With DFT (PBEsol), we obtain for Rh-site Ir impurity at the 60° dislocation (b = 1/2⟨110⟩) in cubic Rh (rhodium) (Fm-3m) (Burgers vector 1/2⟨110⟩, line along ⟨110⟩, glide plane (111), one defect per 8.0 Å of line) (remark: the same calculation in r2SCAN missed its lab check in other metals) a defect–dislocation binding energy, positive for attraction of 0.03 eV.

Calculations on the etch step Cl2(g) → 2 Cl (together on the site's own Si), with the surface's Ge-Si (the named bond) and Si-Cl parted (the first reaction of Cl2 near the Si-Ge back bond of (*Ge)(*Si)SiCl2; once the site has reacted with 1 Cl2) on Si0.5Ge0.5(100)-(2×1), with one Cl on each dimer atom (1.22 nm² cell) with transition-state theory on r2SCAN+rVV10 (remark: this method missed its lab check on barriers; a higher saddle may lie on the way; another bond may react more easily; includes the strain of a crowded layer; one random arrangement of the alloy) yield a common logarithm of the reaction frequency per free site in s⁻¹ at 25 °C, gas supplied at 1 Torr of -7.3, a common logarithm of the reaction frequency per free site in s⁻¹ at 250 °C, gas supplied at 1 Torr of -3.1, a common logarithm of the reaction frequency per free site in s⁻¹ at 600 °C, gas supplied at 1 Torr of -0.7, a log10 of the surface reaction rate constant in s⁻¹ at 25 °C, from the adsorbed state of -0.8 and a log10 of the surface reaction rate constant in s⁻¹ at 250 °C, from the adsorbed state of 4.5.

Calculations on HF/HCl-induced Si–O scission in Si(OSiH3)3-OH (a cluster mimicking SiO2) in aqueous medium (3 further explicit waters, etchant at 1 mol/L, its parts already together, an alternative to the lowest path found, associative path) with ωB97M-V/SMD//B3LYP-D4 (remark: this method missed its lab check) yield a largest free energy barrier at 25 °C measured from the reactants or any preceding minimum of 65.9 kJ/mol.

Calculations on a Cl atom (bonded to Al of the surface; accepting 4 H bonds from N) of reacted SiCl4 (split into Cl3H2NSi (with NH2 from the slab, with no bond to the surface) and Cl (on Al)) on AlN(0001) with 0.75 ML NH2 and 0.25 ML NH3 together capping every top Al atom (coverage 1.00 per nm²) with r2SCAN ΔSCF on r2SCAN+rVV10 geometries (remark: not checked against measurements; the slab has an unscreened polarization field; other products may be lower) yield a ΔBE(Cl 2p3/2) vs. Cl bonded to Si in SiCl4(g) of -3.77 eV, an initial-state term of ΔE_B(Cl 2p3/2) relative to Cl attached to Si in SiCl4 gas of -2.23 eV and a final-state relaxation contribution to the Cl 2p3/2 chemical shift from chlorine bonded to silicon in the free SiCl4 molecule of -1.54 eV.

Calculations on randomly placed Al atoms on Ni sites in NiAl (Pm-3m) (2.8 per 100 lattice sites, or 6% of the Ni sites) with DFT (PBEsol) yield a typical d_NN(Ni–Ni) of 2.83 Å, a typical shortest Ni–Al distance for each Ni atom of 2.45 Å and a typical d_NN(Al–Al) of 2.78 Å.

Calculations on polar orthorhombic (Pca21) HfO2 with Ca on 6.25% of the cation sites and compensating vacancies on 3.12% of the O sites (stress-free, one quasi-random Hf30Ca2O62 cell, single domain, axis 1 the long one and 3 along the polarization as counted from fluorite) with r2SCAN+rVV10 (remark: not checked against measurements) yield an elastic constant C11 of 373 GPa, an elastic constant C22 of 379 GPa, an elastic constant C33 of 384 GPa, an elastic constant C23 of 128 GPa, an elastic constant C13 of 118 GPa and an elastic constant C12 of 148 GPa.

With r2SCAN + a Boltzmann size-effect model, we obtain for Mg2Ni3Si Laves phase ((10-11) top surface, current along [01-1-1], single crystal with fully diffuse surfaces) (remark: not checked against measurements; its bulk resistivity comes from a calculation that missed its lab check) a resistivity of a 5 nm wide square wire at 295 K of 33.5 micro-ohm cm, a resistivity of a 10 nm wide square wire at 295 K of 23.3 micro-ohm cm and a resistivity of a 20 nm wide square wire at 295 K of 18.1 micro-ohm cm.

Calculations on gaseous SF3Cl (name: chlorotrifluorosulfur) with B2GP-PLYP-D3(BJ)//ωB97X-D3(BJ) yield an adiabatic electron affinity E_ea of 2.38 eV.

With r2SCAN+rVV10, we obtain for the reaction O-H* + MoO2Cl2 → O-MoO2Cl* + HCl on amorphous WO3 with 4.1 OH per nm² (a model of tungsten's native oxide) (1.46 nm² cell) (remark: one patch of a glass that a learned potential made; other bonds change too) a Bader net atomic charge of the reacting H at the saddle point of 0.65 e and a Bader net atomic charge of the reacting Mo at the saddle point of 2.55 e.

With ωB97M-V//ωB97X-D3(BJ), we obtain for the exit-channel complex of the gas-phase Al(C2H5)3 + SiH2Cl2 → Al(C2H5)2Cl + SiH2ClCH2CH3 ligand exchange (singlet) (remark: not checked against measurements) a ΔH_298 with respect to the isolated reactants of -140.0 kJ/mol.

With rev-vdW-DF2, we obtain for the reaction MoO(Cp)* → Mo(Cp)* + O* on Mo(321) (remark: this method missed its lab check) an E_a from the adsorbed reactant of 0.44 eV.

With HSE06 hybrid DFT, we obtain for the Sn-vacancy pair (Sn_{Ga}–V_{Ga}) in wurtzite gallium nitride (charge -1, spin 1/2, about C1 symmetry, nucleus: Sn with 4 N at 1.96 to 2.11 Å, part of the defect, 4.63 Å from the atom with the most spin) (remark: the isotropic part lacks core polarization) an isotropic ¹¹⁹Sn hyperfine coupling constant A_iso of 7.95 MHz and a ¹¹⁹Sn dipolar hyperfine coupling T (A∥ = a_iso + 2T) of -0.38 MHz.